Computed values

At the DFT (r2SCAN) level, F_O in a-InGaZnO4 (cooling rate 3 K/ps) (at an O site originally bonded to Ga at 1.89 Å, Ga at 1.89 Å, Ga at 1.92 Å) (remark: a learned potential made the glass; not checked against measurements; one site in one model; includes a lasting rearrangement of the glass) shows a reaction energy of filling the O vacancy (negative if favourable) (from ½F2, charge +2 when empty and +1 when filled, Fermi level at the conduction band minimum) of -3.44 eV.